First-principles data

- amorphous mixed oxide of indium, gallium and zinc in the atomic proportions 10:1:1, Ga atom (bonded to 4 O; 3.64 Å from the defect) at an O vacancy holding one H (charge -1; as H on metal; the missing O was bonded to 3 In; nearest metals In at 2.1 Å, In at 2.1 Å, In at 3.1 Å, In at 3.6 Å and Ga at 3.7 Å): HSE06 on r2SCAN geometries (remark: such values missed their lab check; a learned potential made the glass; it may ionize in a larger cell; metals trap two of the electrons, and in HSE06 such forms are almost never as stable as charge +1; includes a lasting rearrangement of the glass; the sign means little, as η is near 1) nuclear quadrupole coupling constant C_Q of ⁷¹Ga -6.1 MHz